compound & case & theory & remark & result \\
\hline
MgZnO2, Pmc2₁ phase, with 6.25% of Mg replaced by Mo (1.3 × 10^21 cm^-3) & ordered alloy, periodic array of neutral dopants, at the undoped r2SCAN lattice, lowest competing form, site symmetry m & r2SCAN & not checked against measurements & total-energy difference relative to the preferred form with 1 site symmetry 0.07 eV; mean radius R_1 of the first coordination shell of Mo 2.124 Å; minimum nearest-neighbor bond length d_min of Mo 2.072 Å; longest bond length around Mo 2.271 Å; displacement of the Mo atom from its ideal lattice site 0.31 Å; total spin moment per impurity 3.92 μ_B \\
MgZnO2 (Pmc21) with W on 6.25% of the Zn sites (1.3×10²¹ cm⁻³) & ordered alloy, periodic array of neutral dopants, at the undoped r2SCAN lattice, lowest competing form, site symmetry m & r2SCAN & not checked against measurements & total-energy difference relative to the preferred form with 1 site symmetry 0.17 eV; mean radius R_1 of the first coordination shell of W 1.995 Å; minimum nearest-neighbor bond length d_min of W 1.906 Å; longest bond length around W 2.133 Å; displacement of the W atom from its ideal lattice site 0.22 Å; total spin moment per impurity 2 μ_B \\